Computed values

adsorbate-free Ru(0001), Ti atom (bonded to 4 N, and to Ru of the surface) of intact adsorbed Ti(NMe2)4, coverage 0.99 per nm² | r2SCAN ΔSCF on r2SCAN+rVV10 geometries (remark: not checked against measurements; less sure for a transition metal in a compound) | core-level Ti 2p3/2 binding-energy shift (relative to Ti bonded to 4 N in gaseous Ti(NMe2)4, after adding the adsorbate-free surface's work function): -0.52 eV | initial-state part of the Ti 2p3/2 shift (relative to Ti bonded to 4 N in gaseous Ti(NMe2)4, after adding the adsorbate-free surface's work function): 2.29 eV | final-state (screening) part of the Ti 2p3/2 shift (relative to Ti bonded to 4 N in gaseous Ti(NMe2)4, after adding the adsorbate-free surface's work function): -2.81 eV